First-principles data

When an O atom (neighbours Ga at 1.81 Å (which has 4 O), Zn at 1.95 Å (4 O), In at 2.11 Å (5 O)) in amorphous In-Ga-Zn oxide (In:Ga:Zn = 1:3:2) (defect-free, quenched sample 7, 1 eV broadening, energy scale calibrated to ZnO's measured peak) is calculated with r2SCAN with a full core hole (remark: such values missed their lab check; a learned potential made the glass), the X-ray absorption onset E_onset at the O K edge (0.25 Mb criterion) is 531.95 eV, the O K-edge XAS centroid (528–548 eV) is 538.57 eV, the X-ray absorption peak energy Ep (O K edge, 1st of 4 peaks) is 533.5 eV, the O K-edge photoabsorption peak location (no. 2 of 4) is 536.8 eV, the energy position of peak 3 of 4 in the O K-edge absorption spectrum is 542.0 eV and the energy of the 4th of 4 peaks in the oxygen K-edge X-ray absorption spectrum is 544.8 eV.